DFT results

According to DFT-LDA, the NiSi (010) surface (Pmmn) (9.8 Å film) (remark: doubtful: it includes the strain energy of another functional's geometry) has a surface energy σ of 2.21 J m-2.
According to DFT (PBE), the ordered Cd0.5Hg0.5S0.5Te0.5 (11-20) surface (P3m1) (6.7 Å film) has a surface energy σ of 0.11 J m-2.